Calculations on Pd-site Cd (Cd_Pd) (12-fold site) in SrPd₃P (space group C2/m, #12) (1 of 18 replaced) with r2SCAN-L yield an electronic density of states near the Fermi level (within about 0.4 eV) of 0.393 states/eV per atom.
Calculations on La₈CoCu₂ (space group C2/m, #12) with GGA-PBEsol yield an electronic density of states near the Fermi level (within about 0.4 eV) of 1.187 states/eV per atom.
With HSE12s, we obtain for V5As3 (space group C2/c) an electronic density of states near the Fermi level (within about 0.4 eV) of 0.430 states/eV per atom.
Calculations on Ni-site Cu (Cu_Ni) (site 1 of 2) in Ni₄ZnO₈ (space group R3̄m, #166) (1 of 8 replaced) with GGA-PBEsol (remark: not the ground state; doubtful) yield an electronic density of states near the Fermi level (within about 0.4 eV) of 0.519 states/eV per atom, a degree of spin polarisation around E_F of 15.17 %, a net spin magnetic moment per cell of 0.588 Bohr magnetons and a largest local magnetic moment (spin contribution) of 1.357 Bohr magnetons.
With r2SCAN+D3(BJ), we obtain for Au₃Cu₂ (space group Fmmm, #69) an electronic density of states near the Fermi level (within about 0.4 eV) of 0.272 states/eV per atom.
With HSE06 hybrid DFT, we obtain for Ni₆In₂Sn₃Sb (space group Pmm2, #25) an electronic density of states near the Fermi level (within about 0.4 eV) of 0.393 states/eV per atom.
With HISS, we obtain for Te-site As (As_Te) (next to 2 Mn and 1 Ti) in a sheet of Ti₂MnTe₆ (1 of 18 replaced) an electronic density of states near the Fermi level (within about 0.4 eV) of 0.178 states/eV per atom and a largest local magnetic moment (spin contribution) of 4.325 Bohr magnetons.
Calculations on a neutral Si-on-B antisite in LaMn2BSi2 (space group P4/mmm) (24-atom cell) with HSE06 hybrid DFT (remark: doubtful: the cells may be in different spin or electronic states, so their differences needn't come from the stated change) yield an electronic density of states near the Fermi level (within about 0.4 eV) of 0.204 states/eV per atom, a degree of spin polarisation around E_F of 43.78 %, a net spin magnetic moment per cell of 6.963 Bohr magnetons and a largest local magnetic moment (spin contribution) of 1.550 Bohr magnetons.
With BEEF-vdW, we obtain for Hf₂CoAl₈ (space group P4/mmm, #123) an electronic density of states near the Fermi level (within about 0.4 eV) of 0.378 states/eV per atom.
Calculations on YScInAl (space group F-43m) with r2SCAN+D3(BJ)-ATM+SOC yield an electronic density of states near the Fermi level (within about 0.4 eV) of 0.514 states/eV per atom.
Calculations on Y₂Pd₆PS₇ (space group Cm, #8) (close dopant pair) with optB88-vdW yield an electronic density of states near the Fermi level (within about 0.4 eV) of 0.252 states/eV per atom.
Calculations on a neutral In-on-Zn antisite (In_Zn) (site 2 of 2) in MgRh₄Zn₂In (space group P4/mmm, #123) (32 atoms/cell) with optB88-vdW yield an electronic density of states near the Fermi level (within about 0.4 eV) of 0.492 states/eV per atom.